DFT results

1. Ti3GaO6 in P-1, #2: r2SCAN+U density 4.27 g/cm³, energy above competing phases 128 meV/atom
2. Cd4Hg3Te6I2(310) surface in Cm, #8: r²SCAN surface energy 0.2 J/m2
3. WNa4Se4S in P-1, #2: r²SCAN density 3.69 g/cm³, energy above competing phases 42 meV/atom, cohesive energy 3.50 eV/atom
4. ThLaC in R3m, #160: r2SCAN+rVV10 largest atomic moment 0.11 μB, magnetisation 0.10 T, size of the spin polarisation at Fermi level 8 %
5. NbGa4 in Im-3m: r²SCAN shear modulus 36 GPa, Young's modulus 93 GPa
6. LuGaO in Pc: r²SCAN magnetic moment 0.0 μB/atom
7. RuCo2Mg3 in P-3m1, #164, spin-restricted: r²SCAN density 5.71 g/cm³, cohesive energy 3.11 eV/atom, states at Fermi level 1.413 per eV per atom
8. SrK3F5 in Cmc21, #36: r2SCAN+rVV10 formation energy -3.4 eV/atom